Calculated properties

[PBEsol] LaAuSb2 [P4/nmm]: electronic DOS in a window of about ±0.4 eV centered on the Fermi energy = 0.287 states/eV per atom
[PBE] Cs2ZrPAs [Immm], (100) surface, 7.8 Å film: E_vac − E_F = 2.85 eV
[LDA] WMo2ReS8 [Pmm2], scandium incorporated on the molybdenum sublattice (site 1 of 2), on 1 of 4 sublattice sites (remark: doubtful): electronic DOS in a window of about ±0.4 eV centered on the Fermi energy = 0.144 states/eV per atom
[PBEsol] SnGeO4 [C2]: frequency of the highest optical mode at Γ in the computed cell = 897.9 cm⁻¹
[WC] Ga3Al3P5As [P3m1]: calculated width of the largest electronic gap close to E_F = 1.149 eV, calculated energy gap between occupied and unoccupied states = 1.149 eV
[PBE] MgZnF4 [P-421m]: enthalpy of formation = -2.92 eV atom⁻¹
[LDA] SnSiGe2 [I-42d], (110) surface, 8.3 Å film, hydrogen-capped: IP = 4.67 eV
[HSE06] In3PAs2 [P3m1], (11-20) face, d_slab = 4.3 Å: IP = 5.56 eV
[PBE+D3] alpha-cristobalite SiO2 [P41212], (001) surface, 7.0 Å film (remark: doubtful: it includes the strain energy of another functional's geometry): surface energy per unit area = 2.03 J/m2 [expt.: SiO2 (amorphous): mean surface energy = 0.259 J/m² (296 K, heat of solution)]
[PET-OMAD-S (machine-learned potential)] NaAg2SbS4 [I-42m] (remark: without LO-TO splitting): ω_max(Γ) = 350 cm⁻¹
[LAK] beta-Si3N4 [P63/m], neutral vacancy on the silicon sublattice, 28-site supercell: total magnetic moment per cell = 4 μ_B, highest spin magnetic moment among all atomic sites = 0.742 μ_B
[PBEsol] RbSrCO3F [P-6m2], (11-20) surface, 13.2 Å film: IP = 5.37 eV